Nb<sub>7</sub>Fe<sub>6</sub> [R-3m, No. 166]
functional: DFT (r2SCAN)
N(E) within ~0.4 eV of E<sub>F</sub>: 0.900 states/eV per atom
spin polarization around the Fermi energy: 3.76 %
largest single-site spin moment (m<sub>max</sub>): 2.485 μB

CaCu<sub>4</sub>Zn<sub>2</sub> [I4/mmm, No. 139], (101)-oriented surface, 11.7 Å slab
functional: WC
remark: doubtful
N(E) within ~0.2 eV of E<sub>F</sub>: 0.310 states/eV per atom

Ca3NTe [Pm-3m], neutral N interstitial, 40-atom cell
functional: DFT (r2SCAN)
largest displacement magnitude among host-lattice atoms: 0.311 angstrom

ZrSi<sub>3</sub>S<sub>8</sub> [P-3m1, No. 164]
functional: evGW0@r2SCAN
theoretical band gap E<sub>g</sub>: 1.27 eV

rutile GeO<sub>2</sub>, Ir incorporated on the Ge sublattice, sublattice concentration 1/16
functional: DFT (LDA)
remark: doubtful
theoretical largest gap near E<sub>F</sub>: 0.626 eV
experiment: undoped GeO2 (rutile, P42/mnm): band gap 4.68 eV

SnGeSi<sub>6</sub> [P3m1, No. 156], neutral Ge self-interstitial, 32-site supercell, all Δμ = 0 relative to the elemental phases
functional: hybrid DFT (HSE06)
remark: doubtful: it includes the strain energy of another functional's geometry
E<sub>form</sub>: 3.82 eV

MgCd<sub>2</sub>HgTe<sub>4</sub> [I-4, No. 82]
functional: hybrid DFT (HSE06)
theoretical largest gap near E<sub>F</sub>: 1.500 eV
theoretical E<sub>gap</sub> (HOMO-LUMO): 1.500 eV

Mg<sub>2</sub>CaZnO<sub>4</sub> [Pmm2, No. 25]
functional: RPA@r2SCAN
remark: doubtful: it includes the strain energy of another functional's geometry
formation energy referenced to the Pmmn phases of MgZnO<sub>2</sub> and MgCaO<sub>2</sub>: 35.21 meV/atom